According to HSE06 with spin–orbit coupling, holes in AgIrS2 (P21/m) has a maximum PF/τ at 300 K of 22 ×10¹⁰ W/(m K² s), a maximum PF/τ at 600 K of 42 ×10¹⁰ W/(m K² s) and a maximum PF/τ at 900 K of 63 ×10¹⁰ W/(m K² s).
According to r2SCAN with spin–orbit coupling, electrons in Ag2MgInF7 (Imma) has a Seebeck coefficient at 600 K and a carrier concentration of 1e+18 cm⁻³ of -500 uV/K, a Seebeck coefficient at 600 K and a carrier concentration of 1e+19 cm⁻³ of -304 uV/K and a Seebeck coefficient at 600 K and a carrier concentration of 1e+20 cm⁻³ of -128 uV/K.